| crystal | space group | system | functional | result |
|---|---|---|---|---|
| HfGeSe3 | Pnma | temperature: 700, phases: crystal | r2SCAN+rVV10 | AIMD crystal volume at 700 K 26.82 Å³ per atom |
| super-tetragonal bismuth ferrite | - | - | r2SCAN+U | OH adsorption free energy 0.95 eV |
| Ga9Sb8N | P1 | - | r2SCAN | lowest antisite pair formation energy 0.99 eV |
| LaPdSn2 | Cmcm | (001) surface | r2SCAN | E_surf 0.8 J/m² |